Compound  Space group  Method  Calculated bandgap energy [eV]
GaAl4As4Bi  I-4m2, #119  BLYP  0.48